- dissociative ionization of gaseous SiH(NiPr2) by electron impact to give SiH, rearranged NiPr2⁺ and 2 outgoing electrons: PBE0-D3(BJ)//ωB97X-D3(BJ) (remark: not checked against measurements) thermochemical threshold E_th(0 K) 9.06 eV
- gas-phase ion-pair process e⁻ + HfCl(OH)2 → HfCl(OH)⁺ + OH⁻ + e⁻: r2SCAN-D4//ωB97X-D3(BJ) (remark: not checked against measurements) thermochemical threshold E_th(0 K) 10.97 eV
- the gas-phase dissociative electron attachment e⁻ + BCl(NEtMe) → BCl⁻ + NEtMe: B2GP-PLYP-D3(BJ)//ωB97X-D3(BJ) (remark: not checked against measurements) thermochemical threshold E_th(0 K) 3.82 eV
- dissociative electron attachment to gas-phase SiHF2I yielding I⁻ and SiHF2: PBE0-D3(BJ)//ωB97X-D3(BJ) (remark: not checked against measurements) thermochemical threshold E_th(0 K) 0.34 eV